First-principles data

crystal	space group	system	method	remark	result
alpha-alumina	-	O-site Se, charge state +4, off-site Se (interstitial–vacancy-like), free-carrier scattering neglected, directionally averaged	r2SCAN + T-matrix and Boltzmann transport	this method missed its lab check on dopants that give free carriers; the defect's scattering is probably a little low	threshold defect concentration (lowering the lattice thermal conductivity at 300 K by 10%) 1e+19 cm⁻³; threshold defect concentration (lowering the lattice thermal conductivity at 300 K by 50%) 1.6e+20 cm⁻³
Si2H6 adsorbed on Ir(111) precovered with 7.8 Cl per nm²	-	1.03 nm² cell	rev-vdW-DF2	this method missed its lab check on clean surfaces; the layer rearranges into a higher form than its reference, and a lower one may exist; a pose with a barely broken bond is lower; an adsorbed state may be short-lived; it may split as it lands; the search may have missed a lower arrangement of the layer	adsorption energy (negative if bound) -0.62 eV
bare (0001)-oriented cobalt surface	-	O atom (bonded to 3 Co of the surface) of reacted SOCl2 (split into S (on Co), O (on Co) and 2 × Cl (on Co)), adsorbate coverage of 1.19 per nm²	PBEsol ΔSCF on r2SCAN+rVV10 geometries	not checked against measurements; other products may be lower	core-level O 1s binding-energy shift (relative to O bonded to S in gaseous SOCl2, after adding the adsorbate-free surface's work function) -4.42 eV
tetragonal ordered Mg$_{0.5}$Zn$_{0.5}$Se	P-4m2, #115	W interstitial defect, ordered phase of the alloy	r2SCAN+rVV10 with HSE06 band edges	a lower state may be missing; a further charge may be stable	highest stable charge 3 e; lowest stable charge -1 e
4H-silicon carbide	-	F interstitial defect adjacent to Si-site Sc, 4H polytype, charge +1, spin 1/2, on the quasi-cubic site of Si, about Cs symmetry, nucleus: C with 3 Si at 1.86 to 1.88 Å and 1 Sc at 2.17 Å, with the most spin	HSE06	-	principal ¹³C hyperfine value (smallest in size) 8.92 MHz; principal ¹³C hyperfine value (middle in size) 9.18 MHz; principal ¹³C hyperfine value (largest in size) 177 MHz; core-polarization part of the isotropic ¹³C hyperfine coupling -64.7 MHz
reaction IrCl3* + Si* → IrCl2* + SiCl* on Si-terminated IrSi(011) (axes b < a < c) precovered with 7.6 Si per nm²	-	A = 1.57 nm²	rev-vdW-DF2	this method missed its lab check on clean surfaces' barriers; the surface itself rearranges; the clean surface was searched harder than the layer; the clean surface's value is doubtful	energy of the transition state less that on the clean surface, both relative to the gas -0.75 eV
PtAl2	Fm-3m	Cr migration by the vacancy mechanism, on Al's site, paired with a vacancy of Al, rich limits set by the pure elements or spontaneous vacancies, ignoring other compounds	r²SCAN	this method missed its lab check; diffusion in real samples may be far faster	activation energy of diffusion with equilibrium vacancies (Pt-rich) 2.05 eV; activation energy of diffusion with equilibrium vacancies (Al-rich) 3.50 eV
HCOOH* → COOH* + H* on acac-precovered Rh(211) (1.7 acac/nm²)	-	1.78 nm² cell, acac: acetylacetonate	rev-vdW-DF2	not checked against measurements	reaction energy (each species adsorbed separately) -0.94 eV